First-principles data

Task: estimate the LDA result for AlInO3 [R3c] (remark: doubtful: it includes the strain energy of another functional's geometry).
Answer: energy relative to the composition-weighted average of In2O3 and Al2O3 in their R-3c forms 40.56 meV atom⁻¹

Task: estimate the LDA result for InAl3O6 [#146] (remark: doubtful: it includes the strain energy of another functional's geometry).
Answer: energy relative to the composition-weighted average of In2O3 and Al2O3 in their R-3c forms 50.00 meV atom⁻¹